{"compound": "BaB2S4", "space_group": "Cc, no. 9", "system": "B_i^0, 28-atom cell", "method": "rSCAN", "remark": "doubtful", "calculated width of the largest electronic gap close to E_F [eV]": 1.088}
{"compound": "Ru3Cu", "space_group": "P-6m2", "method": "PBE", "V/N [Å^3/atom]": 13.5}
{"compound": "FeCoNi", "space_group": "Imm2", "system": "(010) surface, 8.7 Å film", "method": "LDA", "electron work function [eV]": 5.08}
{"compound": "ordered ZnS0.5Se0.5 (11-20) surface", "space_group": "R3m, no. 160", "system": "7.9 Å film", "method": "HSE06", "valence band maximum below the vacuum level [eV]": 6.58}
{"compound": "rock-salt TiN (001) surface", "system": "6.4 Å film", "method": "PBEsol", "remark": "doubtful: it includes the strain energy of another functional's geometry", "surface energy per unit area [J/m^2]": 1.53}
{"compound": "K2PtH4", "space_group": "I4/mmm, no. 139", "method": "PBEsol", "cell length a [angstrom]": 5.696, "unit-cell parameter c [angstrom]": 7.687, "ρ [g/cm³]": 3.692, "mean nearest-neighbour (NN) spacing [angstrom]": 1.982, "shortest interatomic contact [angstrom]": 1.652}
{"compound": "Co2NiSi6 (11-20) surface", "space_group": "P-3m1, no. 164", "system": "7.5 Å film", "method": "PBEsol", "density of states within about 0.2 eV of the Fermi energy [states/eV per atom]": 0.536}
{"compound": "Pt3TeSe5", "space_group": "P3m1, no. 156", "system": "v_Se^0 (site 5 of 5), 36-atom cell", "method": "PBE+D3(BJ)", "mean outward relaxation of the nearest neighbours around the defect [angstrom]": 0.015, "largest host-atom relaxation distance [angstrom]": 0.104}
{"compound": "Hf2Ni3Si4 (110) surface", "space_group": "Cmce, no. 64", "system": "9.6 Å film", "method": "PBEsol", "surface energy per unit area [J/m^2]": 2.19}
{"compound": "Cu (110) surface", "space_group": "Fm-3m, no. 225", "system": "3.8 Å film", "method": "PBEsol", "remark": "doubtful", "density of states within about 0.2 eV of the Fermi energy [states/eV per atom]": 0.324}
{"compound": "ordered W0.25Mo0.75S0.25Se1.75", "space_group": "Cm, no. 8", "system": "two-dimensional structure, 2 layers", "method": "HSE06@PBE", "remark": "doubtful", "E_vac − E_CBM [eV]": 3.61}
{"compound": "Sc2AlN3", "space_group": "Immm", "system": "(001) surface, 18.3 Å film", "method": "LDA", "E_vac − E_CBM [eV]": 3.13}
{"compound": "Rh", "system": "thin (111)-oriented layer, about 11 Å thick", "method": "WC", "electron work function [eV]": 5.42}
{"compound": "Ta2NbSi6", "space_group": "C222", "system": "(001) surface, 6.6 Å film", "method": "WC", "density of states within about 0.2 eV of the Fermi energy [states/eV per atom]": 0.822}
{"compound": "TlGaPAs (11-20) surface", "space_group": "P3m1, no. 156", "system": "4.1 Å film", "method": "PBE", "remark": "doubtful: it includes the strain energy of another functional's geometry", "surface energy per unit area [J/m^2]": 0.25}
{"compound": "Rb2SnF6 (10-10) surface", "space_group": "P-3m1, no. 164", "system": "10.7 Å film", "method": "PBE", "valence band maximum below the vacuum level [eV]": 7.41}
{"compound": "Ti3HfCN3", "space_group": "R3m", "system": "neutral Ti-on-Hf antisite, 32-atom cell", "method": "r2SCAN", "density of states within about 0.4 eV of the Fermi energy [states/eV per atom]": 0.356}
{"compound": "Cs2LiCl3 (110) surface", "space_group": "Cmcm, no. 63", "system": "12.6 Å film", "method": "PET-OMAD-S (machine-learned potential)", "surface energy per unit area [J/m^2]": 0.21}
{"compound": "AlSn7Te8", "space_group": "I4/mmm", "system": "far pair", "method": "LDA", "remark": "doubtful", "net spin magnetization integrated over the cell [μB]": 0.192, "largest local spin magnetic moment μ_spin [μB]": 0.064, "pair interaction energy (negative = attractive) [eV]": 0.380}
{"compound": "NbW (010) surface", "space_group": "Cmme, no. 67", "system": "4.6 Å film", "method": "PBEsol", "density of states within about 0.2 eV of the Fermi energy [states/eV per atom]": 1.201}
{"compound": "KNi2Se2", "space_group": "I4/mmm, no. 139", "system": "v_K^0, 25-atom cell, from the pure elements", "method": "PBEsol", "defect formation enthalpy ΔH_f [eV]": 1.73}
{"compound": "SnSi3", "space_group": "C2/m", "system": "As substituting for Sn, 1 in 8", "method": "PET-OMAD-S (machine-learned potential)", "substitution energy E_sub [eV]": -0.36}
{"compound": "Hg2AsI", "space_group": "R3m, no. 160", "method": "PET-OMAD-S (machine-learned potential)", "elastic stiffness coefficient c44 [GPa]": 1.90, "ν_VRH": 0.391}
{"compound": "rhombohedral LaAlO3", "space_group": "R-3c, no. 167", "system": "v_O^0, 40-atom cell, from the pure elements", "method": "r2SCAN", "remark": "doubtful: it includes the strain energy of another functional's geometry", "defect formation enthalpy ΔH_f [eV]": 6.70}
{"compound": "delafossite CuInO2", "space_group": "R-3m", "system": "N substituting for O, 1 in 14", "method": "PBE", "remark": "doubtful: it includes the strain energy of another functional's geometry", "substitution energy E_sub [eV]": 3.61}
{"compound": "GeBiGaSe4", "system": "sheet", "method": "PBE", "enthalpy of formation [eV per atom]": -0.34}
{"compound": "GeSb2Se2Te2", "space_group": "R3m, no. 160", "system": "two-dimensional structure, 2 layers", "method": "HSE03", "remark": "doubtful", "electron work function [eV]": 6.24}
{"compound": "Hf6C5", "space_group": "C2/m, no. 12", "method": "LDA", "density of states within about 0.4 eV of the Fermi energy [states/eV per atom]": 0.240}
{"compound": "ordered SnSe0.5S1.5", "system": "two-dimensional structure", "method": "PBE", "cell length a [angstrom]": 7.484, "mean nearest-neighbour (NN) spacing [angstrom]": 2.625, "separation of the outermost nuclei along the surface normal [angstrom]": 3.285, "mean nearest-neighbour (NN) distance of tin for a coordination number of 6 [angstrom]": 2.635}
{"compound": "ZnSiN2", "space_group": "R3m, no. 160", "method": "PET-OMAD-S (machine-learned potential)", "isotropic shear modulus μ (Hill approximation) [GPa]": 94.60, "E_VRH [GPa]": 241.8, "elastic stiffness coefficient c11 [GPa]": 332.0, "elastic stiffness coefficient c12 [GPa]": 111.0, "elastic stiffness coefficient c13 [GPa]": 95.10, "elastic stiffness coefficient c33 [GPa]": 367.6}
{"compound": "ordered Cd0.5Hg0.5Se0.5Te0.5", "space_group": "Pmm2, no. 25", "system": "Br_Te, 12.5% Br", "method": "r2SCAN", "cell length a [angstrom]": 4.528, "unit-cell parameter b [angstrom]": 4.501, "unit-cell parameter c [angstrom]": 6.402, "doped-site bond distance d_avg, averaged over the 4 nearest neighbours [angstrom]": 3.043, "ΔV/V (per-atom volumes) [%]": 1.051}
{"compound": "ordered Sb2Se1.5Te1.5", "space_group": "C2/m, no. 12", "method": "PET-OMat-S (machine-learned potential)", "enthalpy of formation [eV per atom]": -0.19}